gaseous BMe(NH2)2 (name: diamino(methyl)borane) was studied in ωB97M-V//ωB97X-D3(BJ), where its N 2p character of the orbital vacated on vertical ionization equals 100 % and its r$_{rms}$ of the orbital vacated on vertical ionisation equals 1.6 Å.
gaseous BMe2(NEt2) (name: (diethylamino)dimethylborane) was studied in ωB97M-V//ωB97X-D3(BJ), where its N 2p character of the orbital vacated on vertical ionization equals 62 %, its C 2p character of the orbital vacated on vertical ionization equals 15 %, its B 2p character of the orbital vacated on vertical ionization equals 10 %, its H 1s character of the orbital vacated on vertical ionization equals 10 % and its r$_{rms}$ of the orbital vacated on vertical ionisation equals 1.6 Å.
gaseous Hdmae (name: 2-dimethylaminoethanol) was studied in ωB97M-V//ωB97X-D3(BJ), where its N 2p character of the orbital vacated on vertical ionization equals 65 %, its H 1s character of the orbital vacated on vertical ionization equals 22 %, its C 2p character of the orbital vacated on vertical ionization equals 6 % and its r$_{rms}$ of the orbital vacated on vertical ionisation equals 1.6 Å.
gaseous GaCl2(NSi2H6) (name: dichloro(disilylamido)gallium) was studied in ωB97M-V//ωB97X-D3(BJ), where its N 2p character of the orbital vacated on vertical ionization equals 64 %, its H 1s character of the orbital vacated on vertical ionization equals 26 % and its r$_{rms}$ of the orbital vacated on vertical ionisation equals 1.9 Å.